Calculations on Mg at the coincidence interface of Mo(110) with bcc Ta(110) (one solute atom per 0.63 nm², matched at 9:8 surface cells, rotated by 19.5°, Ta strained by 1.1% and 1.1%) with r2SCAN (remark: not checked against measurements; an idealized interface, with no sites tried inside the Ta; an atom of the conductor has entered the other material) yield a ΔE$_{seg}$^s, bulk Mo substitutional site → Mo fracture surface (negative if segregation is favored) of -2.28 eV.

With r2SCAN, we obtain for Se at the Σ5 (210)[001] symmetric tilt grain boundary in bcc Mo (one solute atom per 0.89 nm²) (remark: not checked against measurements) a solute segregation energy at the fracture surface, lowest-energy site of both surfaces, relative to a substitutional site in bulk Mo (negative means attraction to the surface) of -4.85 eV.

Calculations on Au at the Mo(110)/TiN(111) coincidence interface with N-terminated TiN (one solute atom per 0.98 nm², matched at 14:13 surface cells, rotated by 0.8°, TiN strained by 0.2% and -2.7%) with r2SCAN (remark: not checked against measurements; an idealized interface, with no sites tried inside the TiN; the fracture surfaces are metastable) yield a solute segregation energy to the free TiN fracture surface relative to a substitutional site in bulk Mo (negative if bound) of 0.12 eV.

With r2SCAN+rVV10, we obtain for Zn at the coincidence interface of Mo(110) with two sheets of graphene (one solute atom per 1.12 nm², matched at 16:22 surface cells, rotated by 6.2°, graphene strained by -0.1% and -2.6%) (remark: not checked against measurements; an idealized interface, with no sites tried inside the graphene) a ΔE$_{seg}$^s, bulk Mo substitutional site → Mo fracture surface (negative if segregation is favored) of -1.17 eV.